The (110) surface of LiPd2Sn in Fm-3m (6.6 Å film) was studied in DFT (LDA), where its density of states within about 0.2 eV of the Fermi energy equals 0.449 states/eV per atom. Within PET-OMAD-S (machine-learned potential), Li2CuAgS2 in P-4m2 is found to have a highest Gamma-point phonon wavenumber of the calculated cell of 424.9 cm⁻¹ and an energy of mixing ΔE_mix (reference states: LiCuS and LiAgS, both in space group P42/mmc) of 3.99 meV/atom.